Simulation summary

Crystal, Symmetry, System, Functional, Result
IrIn2 intermetallic, "I4/mcm, no. 140", "(101) face, 10.7 Å film", r2SCAN, average nearest-neighbor distance 2.679 Å; film thickness (nucleus to nucleus) 9.559 Å; minimum atomic pair distance r_min 2.630 Å
Sr4Ag intermetallic, "I4/m, no. 87", "(001) face, 6.0 Å film", r2SCAN, average nearest-neighbor distance 3.369 Å; film thickness (nucleus to nucleus) 4.028 Å; minimum atomic pair distance r_min 2.946 Å
Hf2TaNi, P4/mmm, "(110) surface, 13.2 Å film", r2SCAN, average nearest-neighbor distance 2.689 Å; film thickness (nucleus to nucleus) 11.04 Å; minimum atomic pair distance r_min 2.578 Å
TiTaW2 intermetallic, "F-43m, no. 216", "(110) face, 9.0 Å film", r2SCAN, average nearest-neighbor distance 2.673 Å; film thickness (nucleus to nucleus) 6.841 Å; minimum atomic pair distance r_min 2.629 Å
beryllium zinc sulfide BeZnS2, "Pmc21, no. 26", "(010) face, 18.8 Å film", HSE06, average nearest-neighbor distance 2.163 Å; film thickness (nucleus to nucleus) 16.91 Å; minimum atomic pair distance r_min 2.101 Å
Au4InGa2 intermetallic, "R-3m, no. 166", "(10-11) face, 10.9 Å film", r2SCAN, average nearest-neighbor distance 2.614 Å; film thickness (nucleus to nucleus) 9.336 Å; minimum atomic pair distance r_min 2.511 Å
barium metatantalate(10-11), "P-31m, no. 162", 10.7 Å film, r2SCAN, average nearest-neighbor distance 1.996 Å; film thickness (nucleus to nucleus) 9.529 Å; minimum atomic pair distance r_min 1.806 Å
pyrite palladium pernitride(110), -, 6.9 Å film, PBEsol, average nearest-neighbor distance 1.381 Å; minimum atomic pair distance r_min 1.128 Å
iridium rhodium zinc silicide IrRhZn4Si2, "P-6m2, no. 187", "(11-20) face, 10.1 Å film", r2SCAN, average nearest-neighbor distance 2.428 Å; film thickness (nucleus to nucleus) 8.081 Å; minimum atomic pair distance r_min 2.228 Å
Zr2Nb2CN3(11-20), "R3m, no. 160", 4.8 Å film, r2SCAN, average nearest-neighbor distance 2.104 Å; film thickness (nucleus to nucleus) 3.235 Å; minimum atomic pair distance r_min 1.944 Å
Cu2SiSeTe2(010), "Cmc21, no. 36", 10.5 Å film, r2SCAN, average nearest-neighbor distance 2.408 Å; film thickness (nucleus to nucleus) 7.400 Å; minimum atomic pair distance r_min 2.220 Å
Fe2Pd3Ni, C2/m, "(100) surface, 11.8 Å film", PBEsol, average nearest-neighbor distance 2.530 Å; film thickness (nucleus to nucleus) 10.43 Å; minimum atomic pair distance r_min 2.458 Å
Zr8CN2(001), "C2/m, no. 12", 14.6 Å film, r2SCAN, average nearest-neighbor distance 2.229 Å; film thickness (nucleus to nucleus) 12.57 Å; minimum atomic pair distance r_min 2.197 Å
tantalum niobium tungsten carbide Ta2NbWC2, "P3m1, no. 156", "(11-20) face, 4.6 Å film", r2SCAN, average nearest-neighbor distance 2.094 Å; film thickness (nucleus to nucleus) 3.065 Å; minimum atomic pair distance r_min 2.034 Å
Rb2KTcO4, I-4, "(100) surface, 6.3 Å film", r2SCAN, average nearest-neighbor distance 2.149 Å; film thickness (nucleus to nucleus) 4.767 Å; minimum atomic pair distance r_min 1.777 Å
Co4PdAl5, P4/mmm, "(101) surface, 11.0 Å film", PBEsol, average nearest-neighbor distance 2.437 Å; film thickness (nucleus to nucleus) 10.36 Å; minimum atomic pair distance r_min 2.377 Å